NaCuO<sub>2</sub> (sodium copper oxide) (No. 62), temperature: 300 by DFT-PBEsol -> relative contribution of four-phonon processes to the scattering of heat-carrying modes at room temperature, from the Boltzmann transport equation with the PBEsol functional 14 %, MFP above which phonons contribute half of κ<sub>L</sub> at room temperature from the Boltzmann transport equation with PBEsol 12.3 nm